Calculated properties

Sc2Te2Se (No. 9)
functional: PBEsol
remark: without LO-TO splitting
maximum zone-center phonon frequency (no LO-TO splitting): 277 cm⁻¹

Hf3NiN (No. 63)
functional: r2SCAN
remark: without LO-TO splitting
maximum zone-center phonon frequency (no LO-TO splitting): 509 cm⁻¹